1. cubic Y$_2$O$_3$ (Ia-3), defect pair of a H interstitial defect and interstitial O, charge 0, spin 1/2, about C1 symmetry, nucleus: Y with 6 O at 2.25 to 2.30 Å, 4.18 Å from the atom with the most spin: PBEsol on HSE06 geometries (remark: this charge is never the stable one; the isotropic part lacks core polarization) A$_{iso}$(⁸⁹Y) -3.10 MHz, axial component b of the ⁸⁹Y hyperfine tensor (where A∥ = a + 2b) -2.03 MHz